When free carriers (electrons) in sulvanite Cu$_{3}$VS$_{4}$ (P-43m, #215) is calculated with r2SCAN+SOC (remark: The undoped crystal's own electrons and holes change the coefficient by 10 μV/K or more up to 10¹⁹ per cm³ at 900 K, and the second set's often at heavier doping and lower temperature too. Those values hang on the gap, and on giving electrons and holes the same relaxation time. r2SCAN usually makes a gap too narrow. HSE06 gives these bands a gap of 2.01 eV), the 300 K Seebeck coefficient when doped to 1e+18 carriers per cubic centimeter is -679 μV/K, the 300 K Seebeck coefficient when doped to 1e+19 carriers per cubic centimeter is -481 μV/K, the 300 K Seebeck coefficient when doped to 1e+20 carriers per cubic centimeter is -286 μV/K and the 300 K Seebeck coefficient when doped to 1e+21 carriers per cubic centimeter is -117 μV/K.
When free carriers (electrons) in orthorhombic Ag$_{5}$BiSe$_{4}$ (Immm, #71) is calculated with r2SCAN+SOC (remark: The undoped crystal's own electrons and holes change the coefficient by 10 μV/K or more up to 10¹⁹ per cm³ at 300 K, up to 10²⁰ at 600 K and up to 10²⁰ at 900 K, and the second set's often at heavier doping and lower temperature too. Those values hang on the gap, and on giving electrons and holes the same relaxation time. r2SCAN usually makes a gap too narrow. HSE06 gives these bands a gap of 0.43 eV), the 300 K Seebeck coefficient when doped to 1e+18 carriers per cubic centimeter is -36 μV/K, the 300 K Seebeck coefficient when doped to 1e+19 carriers per cubic centimeter is -156 μV/K, the 300 K Seebeck coefficient when doped to 1e+20 carriers per cubic centimeter is -87 μV/K and the 300 K Seebeck coefficient when doped to 1e+21 carriers per cubic centimeter is -41 μV/K.
We ran r2SCAN+SOC on p-type conduction in monoclinic LiCaGaN$_{2}$ (P2$_{1}$/c, #14) and found that its 300 K Seebeck coefficient when doped to 1e+18 carriers per cubic centimeter is 602 μV/K, its 300 K Seebeck coefficient when doped to 1e+19 carriers per cubic centimeter is 406 μV/K, its 300 K Seebeck coefficient when doped to 1e+20 carriers per cubic centimeter is 225 μV/K and its 300 K Seebeck coefficient when doped to 1e+21 carriers per cubic centimeter is 81 μV/K.
We ran r2SCAN+SOC on free carriers (electrons) in orthorhombic BaVN$_{2}$ (Cmce, #64) (remark: The undoped crystal's own electrons and holes change the coefficient by 10 μV/K or more up to 10¹⁸ per cm³ at 300 K, up to 10²⁰ at 600 K and up to 10²¹ at 900 K, and the second set's often at heavier doping and lower temperature too. Those values hang on the gap, and on giving electrons and holes the same relaxation time. r2SCAN usually makes a gap too narrow) and found that its 300 K Seebeck coefficient when doped to 1e+18 carriers per cubic centimeter is -582 μV/K, its 300 K Seebeck coefficient when doped to 1e+19 carriers per cubic centimeter is -538 μV/K, its 300 K Seebeck coefficient when doped to 1e+20 carriers per cubic centimeter is -343 μV/K and its 300 K Seebeck coefficient when doped to 1e+21 carriers per cubic centimeter is -158 μV/K.
When electrons in ThGa2 (I41/amd) is calculated with HSE06+SOC, the 300 K Seebeck coefficient when doped to 1e+18 carriers per cubic centimeter is -4 μV/K, the 300 K Seebeck coefficient when doped to 1e+19 carriers per cubic centimeter is -40 μV/K, the 300 K Seebeck coefficient when doped to 1e+20 carriers per cubic centimeter is -139 μV/K and the 300 K Seebeck coefficient when doped to 1e+21 carriers per cubic centimeter is -61 μV/K.
When p-type conduction in monoclinic Si$_{2}$TeSe$_{3}$ (Cm, #8) is calculated with r2SCAN+SOC, the 300 K Seebeck coefficient when doped to 1e+18 carriers per cubic centimeter is 619 μV/K, the 300 K Seebeck coefficient when doped to 1e+19 carriers per cubic centimeter is 422 μV/K, the 300 K Seebeck coefficient when doped to 1e+20 carriers per cubic centimeter is 231 μV/K and the 300 K Seebeck coefficient when doped to 1e+21 carriers per cubic centimeter is 73 μV/K.
When free carriers (electrons) in MgAgAs-type YAuPb is calculated with HSE06+SOC, the 300 K Seebeck coefficient when doped to 1e+18 carriers per cubic centimeter is -31 μV/K, the 300 K Seebeck coefficient when doped to 1e+19 carriers per cubic centimeter is -36 μV/K, the 300 K Seebeck coefficient when doped to 1e+20 carriers per cubic centimeter is -65 μV/K and the 300 K Seebeck coefficient when doped to 1e+21 carriers per cubic centimeter is -35 μV/K.
When free carriers (electrons) in monoclinic GeIrTe (P2$_{1}$/c, #14) is calculated with r2SCAN+SOC (remark: The undoped crystal's own electrons and holes change the coefficient by 10 μV/K or more up to 10¹⁸ per cm³ at 900 K, and the second set's often at heavier doping and lower temperature too. Those values hang on the gap, and on giving electrons and holes the same relaxation time. r2SCAN usually makes a gap too narrow. HSE06 gives these bands a gap of 1.32 eV), the 300 K Seebeck coefficient when doped to 1e+18 carriers per cubic centimeter is -430 μV/K, the 300 K Seebeck coefficient when doped to 1e+19 carriers per cubic centimeter is -250 μV/K, the 300 K Seebeck coefficient when doped to 1e+20 carriers per cubic centimeter is -154 μV/K and the 300 K Seebeck coefficient when doped to 1e+21 carriers per cubic centimeter is -93 μV/K.
When free carriers (electrons) in orthorhombic N$_{2}$H$_{9}$InP$_{2}$O$_{8}$ (Fdd2, #43) is calculated with r2SCAN+SOC, the 300 K Seebeck coefficient when doped to 1e+18 carriers per cubic centimeter is -395 μV/K, the 300 K Seebeck coefficient when doped to 1e+19 carriers per cubic centimeter is -204 μV/K and the 300 K Seebeck coefficient when doped to 1e+20 carriers per cubic centimeter is -63 μV/K.
We ran r2SCAN+SOC on p-type conduction in orthorhombic Si$_{2}$Te (Cmcm, #63) (remark: The undoped crystal's own electrons and holes change the coefficient by 10 μV/K or more up to 10²⁰ per cm³ at 300 K, up to 10²⁰ at 600 K and up to 10²⁰ at 900 K, and the second set's often at heavier doping and lower temperature too. Those values, of which some even have their sign reversed, hang on the overlap, and on giving electrons and holes the same relaxation time. r2SCAN can close a real gap. HSE06 gives these bands a gap of 0.05 eV) and found that its 300 K Seebeck coefficient when doped to 1e+18 carriers per cubic centimeter is 11 μV/K, its 300 K Seebeck coefficient when doped to 1e+19 carriers per cubic centimeter is 14 μV/K, its 300 K Seebeck coefficient when doped to 1e+20 carriers per cubic centimeter is 25 μV/K and its 300 K Seebeck coefficient when doped to 1e+21 carriers per cubic centimeter is 28 μV/K.
We ran HSE06+SOC on electrons in Mg3ZnO4 (Cmmm) and found that its 300 K Seebeck coefficient when doped to 1e+18 carriers per cubic centimeter is -349 μV/K, its 300 K Seebeck coefficient when doped to 1e+19 carriers per cubic centimeter is -165 μV/K and its 300 K Seebeck coefficient when doped to 1e+20 carriers per cubic centimeter is -46 μV/K.
We ran r2SCAN+SOC on free carriers (electrons) in monoclinic aluminum niobate (C2/m, #12) and found that its 300 K Seebeck coefficient when doped to 1e+18 carriers per cubic centimeter is -594 μV/K, its 300 K Seebeck coefficient when doped to 1e+19 carriers per cubic centimeter is -397 μV/K, its 300 K Seebeck coefficient when doped to 1e+20 carriers per cubic centimeter is -211 μV/K and its 300 K Seebeck coefficient when doped to 1e+21 carriers per cubic centimeter is -85 μV/K.
When holes in paraelectric SbSI (Pnma) is calculated with r2SCAN+SOC, the 300 K Seebeck coefficient when doped to 1e+18 carriers per cubic centimeter is 620 μV/K, the 300 K Seebeck coefficient when doped to 1e+19 carriers per cubic centimeter is 422 μV/K, the 300 K Seebeck coefficient when doped to 1e+20 carriers per cubic centimeter is 233 μV/K and the 300 K Seebeck coefficient when doped to 1e+21 carriers per cubic centimeter is 88 μV/K.
When electrons in Zn2VO3(PO4) (Cm) is calculated with HSE06+SOC (remark: The electrons are so heavy that they may hop rather than move in bands, which the calculation assumes), the 300 K Seebeck coefficient when doped to 1e+18 carriers per cubic centimeter is -710 μV/K, the 300 K Seebeck coefficient when doped to 1e+19 carriers per cubic centimeter is -511 μV/K, the 300 K Seebeck coefficient when doped to 1e+20 carriers per cubic centimeter is -315 μV/K and the 300 K Seebeck coefficient when doped to 1e+21 carriers per cubic centimeter is -134 μV/K.
We ran r2SCAN+SOC on p-type conduction in rock salt aluminum nitride and found that its 300 K Seebeck coefficient when doped to 1e+18 carriers per cubic centimeter is 641 μV/K, its 300 K Seebeck coefficient when doped to 1e+19 carriers per cubic centimeter is 443 μV/K, its 300 K Seebeck coefficient when doped to 1e+20 carriers per cubic centimeter is 250 μV/K and its 300 K Seebeck coefficient when doped to 1e+21 carriers per cubic centimeter is 88 μV/K.
We ran r2SCAN+SOC on holes in Al2S3 (R-3c) and found that its 300 K Seebeck coefficient when doped to 1e+18 carriers per cubic centimeter is 619 μV/K, its 300 K Seebeck coefficient when doped to 1e+19 carriers per cubic centimeter is 421 μV/K, its 300 K Seebeck coefficient when doped to 1e+20 carriers per cubic centimeter is 228 μV/K and its 300 K Seebeck coefficient when doped to 1e+21 carriers per cubic centimeter is 76 μV/K.